Simulation summary

We ran DFT-PBEsol on the Σ9 (110)/(-7-78)[1-10] asymmetric tilt grain boundary in bcc Mo (remark: not checked against measurements) and found that its work of separation into two free surfaces is 4.27 J/m2.
We ran HSE06 on r²SCAN geometries on an O atom (bonded to 2 In, 1 Ga and 1 Zn; 3.41 Å from the defect) at interstitial H (charge +1; as a hydroxyl; nearest metals In at 2.5 Å, In at 2.6 Å, In at 2.7 Å, In at 2.7 Å and In at 3.0 Å) in amorphous In-Ga-Zn oxide (In:Ga:Zn = 5:1:3) (remark: such values missed their lab check; a learned potential made the glass) and found that its ¹⁷O quadrupole coupling constant (C_Q) is -3.83 MHz.